Formula, Space group, Case, Functional, ¹¹B quadrupolar coupling constant CQ [MHz], Spin density integrated over the atom's Voronoi cell [electrons]
BN, F-43m, "C on N's site next to Mg on B's site, charge -1, spin 1/2, about C3v symmetry, nucleus: B with 4 N at 1.54 to 1.57 Å, 3.73 Å from the atom with the most spin, mean of 3 alike", r2SCAN on HSE06 geometries, -0.20, 0.009